DFT results

## HfTiIr4Zn2 (No. 123), neutral Ti-on-Ir antisite, 32-atom cell, μi = μi(pure element)
r2SCAN+SOC results
remark: doubtful: it includes the strain energy of another functional's geometry
formation enthalpy: 1.59 eV

## (010)-oriented ZrSSe surface (No. 62), film thickness 7.7 Å
r²SCAN results
E_vac − E_CBM: 4.57 eV

## Ca2InGaN2 (No. 99), Yb on the Ca site (site 1 of 2), substitution level 1/8
r²SCAN results
remark: doubtful: a missing or small moment may come from starting with too little spin, or none
density of states within about 0.4 eV of the Fermi energy: 0.597 states/eV per atom

## (100)-oriented LaNiRhSn2 surface (No. 129), film thickness 4.4 Å
r2SCAN+rVV10 results
remark: doubtful
density of states within about 0.2 eV of the Fermi energy: 0.841 states/eV per atom